Computed values

When tetrakis(ethylmethylamido)hafnium adsorbed on a full inhibitor layer of 3-hexyne (bound by hexyne → C6H9* + ½ H2; 3.4 per nm²) on clean W(110) surface (surface cell area 1.48 nm², p = 10 Pa) is calculated with transition-state theory on rev-vdW-DF2//r²SCAN+rVV10 (remark: not checked against measurements; with estimated vibrations), the log10(θ) at adsorption-desorption equilibrium for the intact molecule, 250 °C, reactions ignored is -10.5.
When HfCl4 adsorbed on a full inhibitor layer of bis(dimethylamino)dimethylsilane (bound by SiMe2(NMe2)2 + H* → SiC4H12N* + C2H7N; 1.4 per nm²) on native copper oxide modeled as Cu2O(100) with 5.6 bridging OH nm⁻² (surface cell area 1.43 nm², p = 10 Pa) is calculated with transition-state theory on r²SCAN+rVV10 (remark: not checked against measurements; with estimated vibrations), the log10(θ) at adsorption-desorption equilibrium for the intact molecule, 250 °C, reactions ignored is 0.0.
When tricarbonyl(trimethylenemethane)ruthenium adsorbed on amorphous Al2O3 with 7.2 F per nm² (1.11 nm² cell, gas at 10 Pa) is calculated with transition-state theory on rev-vdW-DF2//r²SCAN+rVV10 (remark: not checked against measurements; one patch of a glass that a learned potential made; the slab has a lower form), the log10(θ) at adsorption-desorption equilibrium for the intact molecule, 250 °C, reactions ignored is -5.4.
We ran transition-state theory on ωB97M-V//r²SCAN+rVV10 on H2 adsorbed on amorphous SiO2 with 4.1 OH per nm², carrying the product of O-H* + Ru(C6H6)(chd) → O-Ru(C6H6)(chd·H)* (1.45 nm² cell, gas at 10 Pa) (remark: not checked against measurements; one patch of a glass that a learned potential made; the precursor's own reaction is doubtful; the reference surface relaxed to a lower form; the slab has a lower form) and found that its log10(θ) at adsorption-desorption equilibrium for the intact molecule, 250 °C, reactions ignored is -8.0.
We ran transition-state theory on rev-vdW-DF2//r²SCAN+rVV10 on MoCl5 adsorbed on a full inhibitor layer of bis(dimethylamino)dimethylsilane (bound by SiMe2(NMe2)2 → SiC6H17N2* + ½ H2; 1.9 per nm²) on clean Ru(0001) surface (surface cell area 1.57 nm², p = 10 Pa) (remark: not checked against measurements; the adsorbed precursor is ionized, so this holds only at about one per cell; with estimated vibrations) and found that its log10(θ) at adsorption-desorption equilibrium for the intact molecule, 400 °C, reactions ignored is -0.4.
We ran transition-state theory on optB88-vdW//r²SCAN+rVV10 on RuO4 adsorbed on a full inhibitor layer of pivalic acid (bound by tBuCOOH + NH2* → C5H9O2* + NH3; 3.4 per nm²), less one molecule per cell, on amorphous Si3N4 with 4.3 NH2 and 4.3 NH per nm² (1.16 nm² cell, gas at 10 Pa) (remark: not checked against measurements; one patch of a glass that a learned potential made; the slab has a lower form; with estimated vibrations) and found that its log10(θ) at adsorption-desorption equilibrium for the intact molecule, 250 °C, reactions ignored is -4.3.
We ran transition-state theory on optB88-vdW//r²SCAN+rVV10 on bis(ethylcyclopentadienyl)ruthenium adsorbed on a full inhibitor layer of chlorotrimethylsilane (bound by SiMe3Cl → SiC3H9* + Cl*; 2.2 per nm²) on bare TiN(100) surface (surface cell area 1.78 nm², p = 10 Pa) (remark: not checked against measurements; with estimated vibrations) and found that its log10(θ) at adsorption-desorption equilibrium for the intact molecule, 250 °C, reactions ignored is -5.6.
When HfCl4 adsorbed on a full inhibitor layer of aniline (bound by aniline → C6H6N* + ½ H2; 2.6 per nm²), less one molecule per cell, on clean Mo(110) surface (surface cell area 1.54 nm², p = 10 Pa) is calculated with transition-state theory on optB88-vdW//r²SCAN+rVV10 (remark: not checked against measurements; with estimated vibrations), the log10(θ) at adsorption-desorption equilibrium for the intact molecule, 250 °C, reactions ignored is 0.0.
When bis(ethylcyclopentadienyl)ruthenium adsorbed on a full inhibitor layer of trimethoxy(propyl)silane (bound by Si(nPr)(OMe)3 + H* → SiC5H13O2* + CH4O; 2.5 per nm²) on amorphous HfO2 with 6.7 OH/nm² (surface cell area 1.19 nm², p = 10 Pa) is calculated with transition-state theory on r²SCAN+rVV10 (remark: not checked against measurements; one patch of a glass that a learned potential made; with estimated vibrations), the log10(θ) at adsorption-desorption equilibrium for the intact molecule, 250 °C, reactions ignored is -8.0.
We ran transition-state theory on HSE06-D3(BJ)//r²SCAN+rVV10 on Si2Cl6 adsorbed on H-passivated Si(100)-2×1 with each dimer atom bonded to one H (surface cell area 1.18 nm², p = 10 Pa) (remark: not checked against measurements) and found that its log10(θ) at adsorption-desorption equilibrium for the intact molecule, 250 °C, reactions ignored is -7.4.
When (diisopropylamino)silane adsorbed on a full inhibitor layer of butanethiol (bound by BuSH → C4H9S* + ½ H2; 6.1 per nm²), less one molecule per cell, on bare Cu(111) (1.48 nm² cell, gas at 10 Pa) is calculated with transition-state theory on optB88-vdW//r²SCAN+rVV10 (remark: not checked against measurements; with estimated vibrations), the log10(θ) at adsorption-desorption equilibrium for the intact molecule, 250 °C, reactions ignored is -7.3.
When MoCl5 adsorbed on a full inhibitor layer of butylphosphonic acid (bound by BuPO3H2 + OH* → PC4H10O3* + H2O; 3.4 per nm²) on amorphous TiO2 with 4.1 OH per nm² (1.46 nm² cell, gas at 10 Pa) is calculated with transition-state theory on HSE06-D3(BJ)//r²SCAN+rVV10 (remark: not checked against measurements; one patch of a glass that a learned potential made; with estimated vibrations), the log10(θ) at adsorption-desorption equilibrium for the intact molecule, 400 °C, reactions ignored is -6.8.
We ran transition-state theory on rev-vdW-DF2//r²SCAN+rVV10 on bis(ethylcyclopentadienyl)ruthenium adsorbed on a full inhibitor layer of aniline (bound by aniline + OH* → C6H6N* + H2O; 2.3 per nm²), less one molecule per cell, on hydroxylated monoclinic ZrO2(-111), with 4.5 bridging OH per nm² (1.33 nm² cell, gas at 10 Pa) (remark: not checked against measurements; with estimated vibrations) and found that its log10(θ) at adsorption-desorption equilibrium for the intact molecule, 250 °C, reactions ignored is -5.2.
We ran transition-state theory on optB88-vdW//r²SCAN+rVV10 on tris(acetylacetonato)ruthenium adsorbed on amorphous MoO3 with 4.1 OH/nm² (model of the native oxide on Mo) (surface cell area 1.46 nm², p = 10 Pa) (remark: not checked against measurements; an electron probably moves on adsorption; one patch of a glass that a learned potential made; the adsorbed molecule is an ion) and found that its log10(θ) at adsorption-desorption equilibrium for the intact molecule, 250 °C, reactions ignored is 0.0.
When tetrakis(dimethylamido)hafnium adsorbed on a full inhibitor layer of acetylacetone (enol) (bound by Hacac + OH* → C5H7O2* + H2O; 3.1 per nm²) on amorphous Ta2O5 with 4.7 OH/nm² (surface cell area 1.27 nm², p = 10 Pa) is calculated with transition-state theory on optB88-vdW//r²SCAN+rVV10 (remark: not checked against measurements; one patch of a glass that a learned potential made; the slab has a lower form; with estimated vibrations), the log10(θ) at adsorption-desorption equilibrium for the intact molecule, 250 °C, reactions ignored is -5.3.
We ran transition-state theory on optB88-vdW//r²SCAN+rVV10 on bis(ethylcyclopentadienyl)ruthenium adsorbed on Co native oxide surface model: wurtzite CoO(0001), 5.7 OH/nm², all bridging (surface cell area 1.40 nm², p = 10 Pa) (remark: not checked against measurements; this method nearly closes the oxide's gap) and found that its log10(θ) at adsorption-desorption equilibrium for the intact molecule, 250 °C, reactions ignored is -3.6.